As4Cs4NiPt (space group C2/m, no. 12), (100) surface plane, slab: large by the study of adsorption in HSE06 (starting from r2SCAN's structures) → ΔE_ads(CO) at the HSE06 level -0.49 eV
Al2CuZn3 (space group P63/mmc, no. 194) by r2SCAN+rVV10 → ΔEf -0.02 eV atom⁻¹
Mg2N (space group P63mc, no. 186) by r2SCAN+rVV10 → sliding energy barrier 1.14 meV/Å^2, interlayer slip barrier (harder-to-shear interface if there are two) 1.14 meV/Å^2
CGaHf2 (space group R-3m, no. 166) by DFT-r2SCAN → ΔEf -0.77 eV atom⁻¹
alpha-Ta5Si3 (space group I4/mcm) by DFT-r2SCAN → ρ 13.00 g/cm³, decomposition energy ΔEd (compound minus competing phases) -61 meV atom⁻¹, cohesive energy per atom 7.39 eV atom⁻¹, electronic DOS g(EF) 0.33 per eV per atom; vs experiment: density = 13.06 g/cm³ (X-ray)
NaO6Rh3 (space group Pmm2, no. 25) by DFT-r2SCAN (remark: the magnetic order is undecided) → highest magnetic moment on any atom 0.21 μB, saturation magnetisation μ_0M_s 0.00 T, magnitude of the spin polarisation P at the Fermi energy 0.00 %, FM stabilisation energy against the most favourable competing order 0.0 meV per magnetic atom
Bi8In3IrO28SbTa3 (space group P1, no. 1), (100) surface plane by DFT-r2SCAN (remark: may be polar) → specific surface energy 0.92 J/m^2
Rb2MgI2Cl2 (space group I4/mmm) by r2SCAN+rVV10 → shear modulus of elasticity 10 GPa, modulus of elasticity 27 GPa
GeKO5Ta (space group P-1, no. 2) by DFT-r2SCAN → net spin moment 0.00 μ_B/atom
Ba2MnO3 (space group C2/c, no. 15) by r2SCAN+U → ΔEf -2.60 eV atom⁻¹
CrN18O6Zr15 (space group R3, no. 146) by DFT-r2SCAN → shear modulus of elasticity 87 GPa, modulus of elasticity 228 GPa
N3O2P2Sc (space group P21/c, no. 14) by DFT-r2SCAN → V/N 10.6 A^3/atom